Formula & Case & Method & Remark & Result \\
\hline
thermal ALD of NiAl on Al-terminated NiAl(100) from Ni(iPr-dad)2, then Al(N(CH3)2)3, then H2 & doses: 10 Pa for 2 s then 100 Pa for 10 s then 100 Pa for 10 s, with 5 s purges, iPr-dad: 1,4-diisopropyl-1,4-diazabutadiene & a mean-field microkinetic model on rev-vdW-DF2 (worse than guessing on published processes) & this model missed its lab check; the model has no sink for the precursor's carbon, so any that stays limits growth; the cycles deposit an excess of the co-reactant's metal, with solid AlN favoured; the co-reactant alone keeps depositing its own metal; not yet steady & net number of Al atoms deposited per unit area per cycle at 300 °C 7.4 atoms/nm²; net number of Ni atoms deposited per unit area per cycle at 300 °C 0.00 atoms/nm²; net number of Al atoms deposited per unit area per cycle at 400 °C 12 atoms/nm²; net number of Ni atoms deposited per unit area per cycle at 400 °C 0.00 atoms/nm² \\
thermal ALD of ZrAl3 on Al-terminated D023-ZrAl3(110) from Zr(N(CH3)2)3Cp, then Al(C2H5)3 & doses: 10 Pa for 2 s then 100 Pa for 10 s, with 5 s purges & a mean-field microkinetic model on r2SCAN+rVV10//rev-vdW-DF2 (worse than guessing on published processes) & this model missed its lab check; the model has no sink for the precursor's carbon, so any that stays limits growth; the cycles deposit an excess of the co-reactant's metal, with solid C favoured; the co-reactant alone keeps depositing its own metal & net number of Al atoms deposited per unit area per cycle at 400 °C 5.8 atoms/nm²; net number of Zr atoms deposited per unit area per cycle at 400 °C 0.00 atoms/nm² \\
thermal ALD of Ni2Al3 on Al-terminated Ni2Al3(10-11) from Ni(EtCp)2, then Al(N(CH3)2)3, then H2 & doses: 10 Pa for 2 s then 100 Pa for 10 s then 100 Pa for 10 s, with 5 s purges & a mean-field microkinetic model on r2SCAN+rVV10//rev-vdW-DF2 (worse than guessing on published processes) & this model missed its lab check; the model has no sink for the precursor's carbon, so any that stays limits growth; saturation is unsure, as dense layers rebuild the surface; no growth of Ni2Al3, with solid AlN favoured; that may be false, as this functional puts deposition too far uphill & net number of Al atoms deposited per unit area per cycle at 100 °C 0.00 atoms/nm²; net number of Ni atoms deposited per unit area per cycle at 100 °C 0.00 atoms/nm² \\
thermal ALD of CuAl on Al/Cu-terminated η2-CuAl(001) (axes b < c < a) from Cu(hfac)(cod), then Al(C2H5)3 & doses: 10 Pa for 2 s then 100 Pa for 10 s, with 5 s purges, cod: 1,5-cyclooctadiene, hfac: hexafluoroacetylacetonate & a mean-field microkinetic model on RPBE//rev-vdW-DF2 (worse than guessing on published processes) & this model missed its lab check; the precursor already loosens a ligand as it lands; the model has no sink for the precursor's carbon, so any that stays limits growth; saturation is unsure, as dense layers rebuild the surface; no growth of CuAl, with solid Al2O3 favoured; that may be false, as this functional puts deposition too far uphill; the co-reactant alone keeps depositing its own metal & net number of Al atoms deposited per unit area per cycle at 300 °C 0.00 atoms/nm²; net number of Cu atoms deposited per unit area per cycle at 300 °C 0.00 atoms/nm²; net number of Al atoms deposited per unit area per cycle at 400 °C 0.00 atoms/nm²; net number of Cu atoms deposited per unit area per cycle at 400 °C 0.00 atoms/nm² \\
thermal ALD of CuAl2 on Al/Cu-terminated θ-CuAl2(101) from Cu(hfac)(vtms), then Al(CH3CH(CH2)CH3)3 & doses: 10 Pa for 2 s then 100 Pa for 10 s, with 5 s purges, hfac: hexafluoroacetylacetonate, vtms: vinyltrimethylsilane, SiC5H12 & a mean-field microkinetic model on RPBE//rev-vdW-DF2 (worse than guessing on published processes) & this model missed its lab check; the precursor already loosens a ligand as it lands; the model has no sink for the precursor's carbon, so any that stays limits growth; saturation is unsure, as dense layers rebuild the surface; no growth of CuAl2, with solid C favoured; that may be false, as this functional puts deposition too far uphill & net number of Al atoms deposited per unit area per cycle at 200 °C 0.00 atoms/nm²; net number of Cu atoms deposited per unit area per cycle at 200 °C 0.00 atoms/nm²; net number of Al atoms deposited per unit area per cycle at 300 °C 0.00 atoms/nm²; net number of Cu atoms deposited per unit area per cycle at 300 °C 0.00 atoms/nm²; net number of Al atoms deposited per unit area per cycle at 400 °C 0.00 atoms/nm²; net number of Cu atoms deposited per unit area per cycle at 400 °C 0.00 atoms/nm² \\